Task: estimate the PET-OMat-S (machine-learned potential) result for ScGe2GaSe5 (P3m1) (remark: doubtful: it includes the strain energy of another functional's geometry).
Answer: E_f -0.66 eV/atom

Q: What does PW91 give for yttrium monotelluride (P63/mmc)?
A: The E_f is -1.37 eV/atom.

Task: estimate the PET-MAD-S 1.6 (machine-learned potential) result for InBAl2N4 (P3m1).
Answer: E_f -0.80 eV/atom

Task: estimate the PBEsol+D3(BJ) result for MgBeSe2 (P63mc).
Answer: E_f -0.83 eV/atom

Q: What does SevenNet-0 (machine-learned potential) give for MgCdSiGeO6 (R3)?
A: The E_f is -1.97 eV/atom.

Task: estimate the DFT (PBEsol) result for Ge5Si3 (P3m1).
Answer: E_f 0.02 eV/atom

Task: estimate the DFT (PBE) result for GaAl2P3 (Cmc21) (Cmc21 order with 56% unlike pairs).
Answer: E_f -0.55 eV/atom

Task: estimate the BLYP result for BiIn2GaSe6 (R3) (remark: doubtful: it includes the strain energy of another functional's geometry).
Answer: E_f -0.34 eV/atom

Q: What does PBE+D3(BJ) give for GaBNP (P-6m2)?
A: The E_f is -0.05 eV/atom.

Task: estimate the DFT (r2SCAN) result for CdHg4ZnSe6 (Cm).
Answer: E_f -0.43 eV/atom

Q: What does DFT (LDA) give for Ti4TaC5 (I4/mmm)?
A: The E_f is -0.90 eV/atom.

Task: estimate the PBE+U result for CuMnO3 (R-3).
Answer: E_f -1.43 eV/atom

Q: What does DFT (PBEsol) give for Mn2Ni4ZnGe (C2/m)?
A: The E_f is -0.22 eV/atom.

Q: What does DFT (PBEsol) give for ReMn5Pt2 (P4/mmm) (remark: doubtful: it includes the strain energy of another functional's geometry)?
A: The E_f is -0.13 eV/atom.

Task: estimate the PET-OMat-S (machine-learned potential) result for Sc2InGaAl2N6 (C2) (C2 order with 43% unlike pairs).
Answer: E_f -0.93 eV/atom

Task: estimate the vdW-DF result for Ga4BiAs2Sb (Pmm2).
Answer: E_f -0.20 eV/atom